Simulation summary

Rb$_2$CrBr$_4$ (I4/mmm, no. 139) | PBEsol | mean density of states in a window of roughly ±0.2 eV centred on E$_F$: 0.126 states/eV per atom | spin polarization ratio near the Fermi energy: 100 % | max. atomic spin moment m$_s$: 3.635 μ_B
Ta$_3$Pd$_2$ (I4/mmm, no. 139), -2% equibiaxial strain in (001) | HSE06 | mean density of states in a window of roughly ±0.2 eV centred on E$_F$: 0.504 states/eV per atom | average of the two in-plane principal stresses (tension taken as positive): -5.589 GPa
Zr$_5$RuAl$_4$ (P4/mmm, no. 123) | MS-PBEl | mean density of states in a window of roughly ±0.2 eV centred on E$_F$: 0.697 states/eV per atom
LaYRhNi (Amm2, no. 38) | AM05 | mean density of states in a window of roughly ±0.2 eV centred on E$_F$: 0.658 states/eV per atom | avg. Fermi velocity v$_F$: 4.026 10⁵ m/s
In2AlP2As (P-3m1) | r2SCAN | mean density of states in a window of roughly ±0.2 eV centred on E$_F$: 0.404 states/eV per atom | arithmetic mean of the Voigt and Reuss shear moduli: 36.25 GPa | VRH-averaged elastic modulus E: 95.45 GPa | C$_{11}$: 136.2 GPa | C$_{12}$: 62.54 GPa | C$_{13}$: 62.45 GPa
Sc$_3$InO (Pm$\bar{3}$m, no. 221) | HSE06 | mean density of states in a window of roughly ±0.2 eV centred on E$_F$: 0.528 states/eV per atom
ZrPd$_2$Cu (I4/mmm, no. 139), at the lattice parameters of ZrPd$_2$Au | r2SCAN | mean density of states in a window of roughly ±0.2 eV centred on E$_F$: 0.411 states/eV per atom | avg. Fermi velocity v$_F$: 5.084 10⁵ m/s | Drude ħω_p (rms average over x, y and z): 4.410 eV | free-carrier plasma energy in the ab plane: 4.486 eV | ω$_p$ ∥ c: 4.255 eV | product of resistivity and electron mean free path, averaged over directions: 14.56 10⁻¹⁶ Ω m²
Y2ZrCu3 (P-3m1) | HSE06 | mean density of states in a window of roughly ±0.2 eV centred on E$_F$: 0.663 states/eV per atom
MgNb$_2$Ni$_3$ (P4/mmm, no. 123), under biaxial strain of +1.6% in the (001) plane, other dimensions fixed | HSE06 | mean density of states in a window of roughly ±0.2 eV centred on E$_F$: 0.514 states/eV per atom | strain energy: 7.801 meV atom⁻¹ | average of the two in-plane principal stresses (tension taken as positive): 5.447 GPa
ZrTiAg2Cu2In2 (P-4m2), on the lattice of ZrTiPd2Cu2In2 | r2SCAN | mean density of states in a window of roughly ±0.2 eV centred on E$_F$: 0.420 states/eV per atom
V2MoRh (P4/mmm) | PBEsol | mean density of states in a window of roughly ±0.2 eV centred on E$_F$: 1.150 states/eV per atom | avg. Fermi velocity v$_F$: 2.994 10⁵ m/s | arithmetic mean of the Voigt and Reuss shear moduli: 91.30 GPa | VRH-averaged elastic modulus E: 244.2 GPa | C$_{11}$: 370.1 GPa | C$_{12}$: 185.6 GPa
PdAlTe$_4$ (C2/m, no. 12), -2.4% equibiaxial strain in (001) | r2SCAN | mean density of states in a window of roughly ±0.2 eV centred on E$_F$: 0.438 states/eV per atom